DFT results

* chalcopyrite InAlAs2: r2SCAN with spin-orbit coupling split-off energy of the valence edge in r2SCAN 0.312 eV, spin splitting at the valence edge in r2SCAN 0.000 meV, linear coefficient of the valence edge's spin splitting in r2SCAN 0.05 eV Å, share of Rashba's pattern in the valence edge's spins in r2SCAN 0.00 %, spin splitting at the conduction edge in r2SCAN 0.000 meV